formula, space group, method, remark, energy of mixing from Ag4TeSe5 and Ag4TeS5 in the I4/m structure [meV/atom]
Ag4TeSe3S2, "Cm, #8", r2SCAN, doubtful: the cell and its end members may not have kept one structure, 2.885